formula & space group & case & method & remark & result \\
\hline
WC & P-6m2, no. 187 & Au solute, chemical potentials bounded by the elemental phases or spontaneous vacancy formation, competing compounds not considered & DFT (r2SCAN) & not checked against measurements & equilibrium interstitial diffusion activation energy Q in the W-rich limit, measured from its lowest-energy site 10.71 eV; equilibrium interstitial diffusion activation energy Q in the C-rich limit, measured from its lowest-energy site 11.17 eV \\
amorphous ternary oxide containing indium and zinc in a mole ratio of 2 to 1 & - & O atom (bonded to 4 In; 3.21 Å from the defect) at an O vacancy holding one H (charge +1; as H on metal; the missing O was bonded to 2 In and 1 Zn; nearest metals Zn at 1.8 Å, In at 2.1 Å, In at 2.6 Å, In at 3.7 Å and Zn at 3.8 Å) & LAK on r²SCAN geometries & such values missed their lab check; a learned potential made the glass; includes a lasting rearrangement of the glass & ¹⁷O quadrupolar coupling constant C_Q -2.51 MHz \\
ferroelectric orthorhombic HfO2 & - & magnesium substitutional on hafnium next to a tantalum substitutional on hafnium, charge 0, spin 1/2, about C1 symmetry, nucleus: O with 1 Mg at 2.10 Å and 2 Hf at 2.24 Å, with the most spin & r²SCAN on HSE06 geometries & this charge is never the stable one; the electron may be partly the host's own; in a test radical the isotropic part was over 25% off the all-electron value & ¹⁷O isotropic hyperfine coupling constant -93.8 MHz; anisotropic ¹⁷O hyperfine coupling constant b (A∥ = a + 2b) -116 MHz \\
rutile TiO2 & P42/mnm & Na on Ti's site & r²SCAN with HSE06 band edges & the host's gap is unsure; the carriers probably lie mostly on the host's atoms & (+/-) thermodynamic transition level above the valence band edge 0.55 eV; (+/-) thermodynamic transition level below the conduction band edge 2.83 eV; (-/3-) thermodynamic transition level above the valence band edge 0.55 eV; (-/3-) thermodynamic transition level below the conduction band edge 2.82 eV \\
antipolar orthorhombic (Pbca) Hf0.5Zr0.5O2 with Zn on 3.12% of the cation sites and compensating vacancies on 1.56% of the O sites & - & clamped to the polar phase's (001) plane at +2% biaxial strain, in its own lowest orientation, one quasi-random Zr16Hf15ZnO63 cell & r²SCAN+rVV10 & - & effective coordination number (ECN) of Zn 5.8; mean bond distance of Zn to its bonded neighbours 2.162 Å; effective coordination number (ECN) of Hf 6.7; mean bond distance of Hf to its bonded neighbours 2.139 Å; effective coordination number (ECN) of Zr 6.7; mean bond distance of Zr to its bonded neighbours 2.160 Å \\
TiSi & Pnma, no. 62 & vacancies created by randomly removing Si atoms, 12.0 per 100 lattice sites, i.e. 24% of the Si sublattice, ferromagnetic initialization & DFT (PBEsol) & the lattice partly rebuilt itself on relaxing; a cell changed shape, which a film might not allow; not fully relaxed; relaxed without spin & rms displacement u_rms of atoms from their lattice sites 0.25 Å; max. principal strain vs. ideal crystal of equal volume, any cell, ±2 % points 5.7 % \\
gaseous SiCl2(PMe3) & - & name: dichloro(trimethylphosphine)silicon & G0W0@ωB97X-D3(BJ)//ωB97X-D3(BJ) & - & negative of the energy of occupied level 1 relative to vacuum, counted from the highest, degenerate levels grouped 7.9 eV; negative of the energy of occupied level 2 relative to vacuum, counted from the highest, degenerate levels grouped 10.3 eV; negative of the energy of occupied level 3 relative to vacuum, counted from the highest, degenerate levels grouped 10.6 eV; negative of the energy of occupied level 4 relative to vacuum, counted from the highest, degenerate levels grouped 11.0 eV; negative of the energy of occupied level 5 relative to vacuum, counted from the highest, degenerate levels grouped 11.7 eV; negative of the energy of occupied level 6 relative to vacuum, counted from the highest, degenerate levels grouped 12.2 eV \\
Si dangling bond (backed by three N) after H addition, near the Si3N4/GaN(1-100) interface & - & 4.5 Å deep in a-Si3N4, measured from interface 1 & hybrid DFT (HSE06) & one site in one model; a lower structure may be missing; not checked against measurements & binding energy E_b referenced to an isolated H atom, positive for a bound state, with the defect charge unchanged at +1 1.52 eV; binding energy E_b referenced to an isolated H atom, positive for a bound state, with the defect charge unchanged at 0 3.83 eV; binding energy with respect to free atomic hydrogen (positive if favorable) for a Fermi level at the GaN valence band edge 2.43 eV; binding energy relative to an isolated H atom with the Fermi level at midgap of GaN (positive = bound) 2.20 eV; H binding energy relative to the gas-phase atom (positive when bound, electron chemical potential at the GaN CBM) 3.80 eV \\
a-InGaZnO (In:Ga:Zn = 3:2:1) & - & O atom (bonded to 1 In and 2 Ga; 2.44 Å from the defect) at an O vacancy (charge +2; the missing O was bonded to 1 In, 2 Ga and 1 Zn; nearest metals In at 2.3 Å, Zn at 2.4 Å, Ga at 2.6 Å, Ga at 2.7 Å and Ga at 3.1 Å) & DFT (r2SCAN) & such values missed their lab check; a learned potential made the glass & ¹⁷O quadrupolar coupling constant C_Q 4.86 MHz; electric field gradient asymmetry parameter 0.34 \\
SiO2(101) (α-cristobalite, 4.9 single silanols/nm²) & - & reaction O-Pd(acac)* + HCOOH → O-Pd(O2CH)* + Hacac (co-reactant's ligand exchange; following O-H* + Pd(acac)2 → O-Pd(acac)* + Hacac; the grafted Pd is bonded to one O and one OH of the surface), in-plane supercell area of 1.63 nm² & r²SCAN+rVV10 & so low a frequency is only rough & saddle-point imaginary-mode frequency (lower bound) 115 1/cm \\
Si & - & substitutional selenium impurity next to nickel in an interstitial position, total magnetization (μB): 1 for q = +1, 0 for q = 0 & HISS & such values missed their lab check & vertical emission energy for radiative electron capture at charge state +1 0.29 eV; vertical absorption energy for exciting an electron from the defect at charge 0 to the conduction band 0.41 eV; vertical transition energy for radiative hole capture, initial charge state 0 1.01 eV; vertical excitation energy from the VBM to the defect level, initial charge state +1 1.14 eV \\
hydroxylated monoclinic ZrO2(-111), with 4.5 bridging OH per nm² & - & O atom (bonded to C and Si, and to Zr of the surface; one of 3 alike) of intact adsorbed Si(OEt)4, coverage 0.75 per nm² & HSE06 ΔSCF on r²SCAN+rVV10 geometries & not checked against measurements; a bond of the surface opens & O 1s CLS (ref. O bonded to C and Si in Si(OEt)4 gas) -0.39 eV \\
near-interface oxygen interstitial in a-HfO2/ML-MoS2 & - & 0.0 Å into the monolayer MoS2 from interface 2, bonded to 1 Hf + 1 S at charge 0, bonded to 1 Hf + 1 S at charge -2, Fermi level at the VBM of monolayer MoS2, against O2 molecules & r²SCAN+rVV10 & one site in one model; includes a wider rearrangement of the stack; not converged with the cell's size; not checked against measurements & formation energy (q = 0) -1.05 eV; formation energy (q = -1) 0.60 eV; formation energy (q = -2) 2.25 eV \\
MgZnO2 (Pmc21) with Sb on 6.25% of the Mg sites (1.3×10²¹ cm⁻³) & - & ordered alloy, periodic array of neutral dopants, at the undoped r2SCAN lattice, site symmetry m, no spin-orbit coupling & TASK on r²SCAN geometries & not checked against measurements; another form is close in energy, and other methods may prefer it & electron Fermi energy (E_F − E_c) from the unperturbed host band structure at the same carrier concentration 1.021 eV; Fermi-level density of states N(E_F) for the same number of electrons in rigid host bands 2.3e+21 per eV per cm³ \\
short-circuited Au(110)/Hf0.5Zr0.5O2(001)/Au(110) capacitor with a polar Pca2_1 film & - & 8-cation-plane slab with ordered cations, fcc Au epitaxially strained to the slab, atomically abrupt contacts, no domain walls, zero of polarization at cubic fluorite & r²SCAN+rVV10 & this method missed its lab check; the electrode is strained by up to 6.0%; an electrode reconstructed; includes any change in the interface's bonding & change in electron barrier height on polarisation reversal (pointing away from the electrode minus towards it) -0.09 eV; λ_eff of the electrode/film interface -0.007 Å \\
CuAl2 & I4/mcm, no. 140 & Ar on Al's site near Al on Cu's site & RPBE + defect scattering theory & not checked against measurements & average residual resistivity per at.% over crystal directions, dilute limit 11.7 μΩ cm per at.% \\
cation-codoped polar orthorhombic HfO2 containing Al (12.5% of cation sites) and Mo (6.25% of cation sites) & - & relaxed lattice parameters and positions (zero stress), one Hf26Al4Mo2O64 SQS, no configurational averaging & r²SCAN+rVV10 & not checked against measurements & mean electronic dielectric constant 4.79 \\
Ni & Fm-3m, no. 225 & isolated 1.2 nm thick (111) slab, 6-layer slab at 300 K, current in the [1-21] direction & RPBE on rescaled PBEsol geometries & not checked against measurements & ballistic electrical conductance per unit transverse length 23.4 G₀/nm; G_ballistic/A 1.48 ×10¹⁵ S/m²; per-area ballistic conductance ratio (G/A)/(G/A)_bulk 0.852; conductivity relative to bulk at the same constant relaxation time 0.876; majority-spin fraction of the ballistic conductance 32 % \\
the reaction AlF2I* → AlF2* + I* on Al-terminated D023-ZrAl3(110) & - & - & r²SCAN+rVV10//rev-vdW-DF2 & the same calculation in rev-vdW-DF2 missed its lab check & E_TS − E_IS, with the adsorbed reactant as initial state 0.10 eV; E_TS − E(gas-phase reactant) -2.55 eV \\
a-InGaZnO (In:Ga:Zn = 5:1:6) & - & In atom (bonded to 5 O at 2.08 to 2.19 Å) (the lower in coupling of 2 such), quenched, defect-free, sample ID 6 & LAK on r²SCAN geometries & such values missed their lab check, which had only other elements; a learned potential made the glass & indium-115 quadrupolar coupling C_Q 42 MHz \\
gaseous Ti(tBu)(OMe)3 & - & name: (tert-butyl)trimethoxotitanium & G0W0@ωB97X-D3(BJ)//ωB97X-D3(BJ) & not checked against measurements & negative of the energy of occupied level 7 relative to vacuum, counted from the highest, degenerate levels grouped 13.3 eV; negative of the energy of occupied level 8 relative to vacuum, counted from the highest, degenerate levels grouped 14.6 eV; negative of the energy of occupied level 9 relative to vacuum, counted from the highest, degenerate levels grouped 14.8 eV; negative of the energy of occupied level 10 relative to vacuum, counted from the highest, degenerate levels grouped 15.0 eV; negative of the energy of occupied level 11 relative to vacuum, counted from the highest, degenerate levels grouped 15.1 eV; negative of the energy of occupied level 12 relative to vacuum, counted from the highest, degenerate levels grouped 15.3 eV \\
elementary step AlHCl2* → AlCl2* + H* on the Al/Cu-terminated η2-CuAl(001) surface, with cell axes ordered b < c < a & - & - & harmonic transition-state theory on optB88-vdW//rev-vdW-DF2 & the same calculation in rev-vdW-DF2 missed its lab check on barriers & log10 of the forward rate constant in s⁻¹ at 200 °C 4.4; log10 of the forward rate constant in s⁻¹ at 300 °C 5.9; log10 of the forward rate constant in s⁻¹ at 400 °C 7.0; log10 of the site-normalized backward rate constant in s⁻¹ at unit coverages, 300 °C 8.1; base-10 logarithm of the reactive sticking coefficient at 300 °C 0.0 \\
HfZrO4 & Pc & Mg on Hf's site next to interstitial H, polar orthorhombic phase, Hf and Zr in alternate (001) planes, charge 0, spin 1/2, about C1 symmetry, nucleus: O with 2 Zr at 2.05 to 2.14 Å and 1 Hf at 2.15 Å, 2.78 Å from the atom with the most spin & DD-PBE0 on HSE06 geometries & this charge is never the stable one & ¹⁷O isotropic hyperfine coupling constant -5.13 MHz; anisotropic ¹⁷O hyperfine coupling constant b (A∥ = a + 2b) -4.38 MHz; ¹⁷O C_Q 2.18 MHz; spin-up minus spin-down electron count in the atom's Voronoi cell 0.023 electrons \\
a-Ga2O3 & - & 108 O atoms, quenched, defect-free, sample ID 6 & LAK on r²SCAN geometries & such values missed their lab check; a learned potential made the glass & ¹⁷O C_Q magnitude averaged over all sites 4.84 MHz; mean absolute ¹⁷O quadrupolar coupling constant C_Q over the 4 sites coordinated by 2 metal atoms 4.89 MHz; mean absolute ¹⁷O quadrupolar coupling constant C_Q over the 97 sites coordinated by 3 metal atoms 5.00 MHz; mean absolute ¹⁷O quadrupolar coupling constant C_Q over the 7 sites coordinated by 4 metal atoms 2.55 MHz \\
gas-phase ligand exchange between ReF6 and SiH2I2 to form ReF5I and SiH2FI & - & - & r²SCAN-D4//ωB97X-D3(BJ) & not checked against measurements; strong spin-orbit coupling is left out & activation enthalpy at 298 K relative to the separated reactants on the doublet surface 94.6 kJ/mol \\
Sn on Si's site near the interface of SiO2 on Si3N4 & - & 1.2 Å into the amorphous SiO2 from interface 2, at a site bonded to 1 N + 3 O & HISS & one site in one model; the same calculation in HSE06 missed its lab check & E(0/-1) − E_V, with E_V of amorphous Si3N4 3.14 eV; E(-1/-2) − E_V, with E_V of amorphous Si3N4 3.43 eV \\
BN & F-43m, no. 216 & carbon substitutional on boron next to an oxygen substitutional on nitrogen, charge -1, spin 1/2, about Cs symmetry, nucleus: B with 4 N at 1.55 to 1.61 Å, 2.6 Å from the atom with the most spin, mean of 2 alike & hybrid DFT (HSE06) & in a test radical the isotropic part was over 25% off the all-electron value & smallest-magnitude principal value of the ¹¹B hyperfine tensor 17.1 MHz; intermediate-magnitude principal value of A(¹¹B) 17.7 MHz; largest-magnitude principal value of the ¹¹B hyperfine tensor 24.0 MHz; core contribution to A_iso(¹¹B) -1.60 MHz \\
surface reaction acac* → CH3CCHC(CH3)O* + O* on Ni2Al3(10-11), Al termination & - & acac: acetylacetonate & rev-vdW-DF2 & not checked against measurements & energy change of the surface reaction, each species adsorbed on its own -1.21 eV \\
a-In2O3 & - & O atom (bonded to 4 In; 2.96 Å from the defect) at interstitial H (charge +1; as a hydroxyl; nearest metals In at 2.6 Å, In at 2.6 Å, In at 2.6 Å, In at 2.7 Å and In at 2.8 Å) & HSE06 on r²SCAN geometries & such values missed their lab check; a learned potential made the glass & ¹⁷O quadrupolar coupling constant C_Q 2.35 MHz \\
atomic H adsorbed on Al/Ni-terminated NiAl(110) precovered with 3.0 Me-amd per nm² & - & 1.64 nm² cell, Me-amd: N,N'-dimethylacetamidinate & optB88-vdW//rev-vdW-DF2 & the same calculation in rev-vdW-DF2 missed its lab check on clean surfaces; the clean surface's cell may differ in width & ΔE_ads relative to the clean surface (positive = weaker adsorption) -0.12 eV \\
amorphous InGaZnO4 with 6.9 OH per nm² & - & band of the In-O stretch of O bonded to Ga, In and Sn (mixed with the Sn-O stretch of O bonded to Ga, In and Sn; one mode per cell) at the reacting site before the step O-SnMe3* + H2O → O-SnMe2(OH)* + CH4 (earlier: SnMe4 binds at O-H and loses Me as CH4), 1.2 nm² cell & DFT (PBEsol) & one small patch, and a learned potential made the glass & bond length averaged over the stretching bonds 2.155 Å \\
activated complex in the gas-phase protolytic reaction between GeCl4 and HBr that yields GeBrCl3 and HCl & - & on the singlet potential energy surface & ωB97X-D3(BJ) & - & r(H–Cl) for the bond being formed 1.45 Å; H–Cl Mayer bond order (forming bond) 0.59 \\